Computed values

We ran r2SCAN on a neutral S vacancy in NaAg3S2 (space group Fd-3m) (24-atom cell) and found that its mean outward displacement of first-shell atoms from the defect site is -0.274 Å and its largest displacement magnitude among host-lattice atoms is 0.287 Å.